Simulation summary

compound, functional, interfacial energy [J m-2]
SiGe(110) with an ErAs overlayer, DFT-r2SCAN, 1.00
β-Ga2O3(001) with a ScIr2 overlayer, DFT-r2SCAN, -0.94